Calculations on Ta2NbAsP2 (Amm2) with PET-MAD-S 1.6 (machine-learned potential) yield a volume of 16.4 Å³/atom.
With r2SCAN+rVV10, we obtain for Al substituting for Ga (site 1 of 2) in InGaSe2 (R3m) (1 in 8) a calculated widest gap near the Fermi level of 0.989 eV and a calculated gap between filled and empty levels of 0.989 eV.
Calculations on a Ge-for-S substitution (Ge_{S}) (site 3 of 3) in HfS3 (P2_1/m) (1 in every 24 substituted) with r2SCAN+D3(BJ) yield a net spin moment of the cell of 2 μB and a largest spin moment on one atom of 0.577 μB.
With SevenNet-0 (machine-learned potential), we obtain for the (010) face of Cu2GeS2Se (Imm2) (5.6 Å thick) a surface energy of 0.25 J/m2.
Calculations on a neutral C vacancy (next to 3 Si) in Sn2Si4C3Ge3 (P1) (24-atom cell, from the pure elements) with HSE06 (remark: doubtful: it includes the strain energy of another functional's geometry) yield a formation energy of -1.10 eV.
With r2SCAN, we obtain for Bi3SbV4O16 (P2) (remark: doubtful: two programs disagree under PBEsol) a mean electron effective mass of 1.53 m_e.
Calculations on SrMg5Bi4 (P-3m1) with PBE0 yield a calculated widest gap near the Fermi level of 1.144 eV and a calculated gap between filled and empty levels of 1.144 eV.
With mBEEF, we obtain for a Pb-for-Sn substitution (Pb_{Sn}) (5-fold site) in Ba2Pd4Sn3Bi (C222) (1 in every 9 substituted) a density of states within about 0.4 eV of the Fermi level of 0.480 states/eV per atom.
Calculations on the (0001) face of Ag4In (R-3m) (11.7 Å thick) with HSE12s (remark: doubtful: it includes the strain energy of another functional's geometry) yield a surface energy of 0.81 J/m2.
With PBEsol, we obtain for an Al-for-Si substitution (Al_{Si}) in naquite (FeSi) (1 in every 16 substituted) a lattice constant a of 4.431 Å, a mean distance from the doped site to its 13 nearest neighbours of 2.561 Å and a change in volume per atom of 0.598 %.
With r2SCAN, we obtain for Rh substituting for Mg in chalcopyrite MgSiP2 (I-42d) (1 in 16) a substitution energy of 1.92 eV.
Calculations on Bi substituting for Si (site 2 of 2) in CaSi3 (I4/mmm) (1 in 48) with HSE06 yield a density of states within about 0.4 eV of the Fermi level of 0.274 states/eV per atom.
With PBEsol, we obtain for In4AlP3Sb2 (Imm2) a volume of 27.7 Å³/atom.
With SOGGA11-X, we obtain for a Mn-for-Si substitution (Mn_{Si}) in Si2CN4 (Aea2) (25% Mn doping) a calculated widest gap near the Fermi level of 3.379 eV, a calculated gap between filled and empty levels of 3.379 eV, a net spin moment of the cell of 3 μB and a largest spin moment on one atom of 3.111 μB.
Calculations on Ge5Si (P-62m) with PBEsol yield a volume of 22.2 Å³/atom.
With N12, we obtain for ordered Mo0.5W0.5O3 (P1) (remark: doubtful) a volume of 13.9 Å³/atom.